crystal & space group & case & method & energy quantum of the softest of the three localised fluorine vibrations with the host held fixed [meV] & energy quantum of the second-highest of the three localised fluorine vibrations with the host held fixed [meV] & energy of the highest of the three local vibrational modes of F in a frozen host lattice [meV] \\
\hline
ZrSi2 & Cmcm & F trapped at a vacancy of Si, the lowest of the inequivalent Si sites, F next to 2 Zr and 3 Si & r2SCAN & 22 & 34 & 36 \\
hafnium metal & P6_3/mmc & interstitial F (F_i), lowest-energy site, F coordinated by 6 Hf & r2SCAN & 32 & 32 & 35 \\